- amorphous phase of SiO2, one He atom, at rest in the lowest-energy site of one cell, centered 3.07 Å from the nearest atom of the pristine glass, shortest contact He–O 3.07 Å: r2SCAN+rVV10 (remark: a learned potential made the glass) QTAIM charge of He 0.00 e, max. glass-atom displacement 0.01 Å, strain energy of the glass network 0.00 eV
- cubic scandium trialuminide in No. 221, helium trapped by the scandium vacancy, He at a site neighboring 12 Al: r²SCAN net Bader charge of helium -0.09 e, QTAIM atomic basin volume of He 6.4 Å³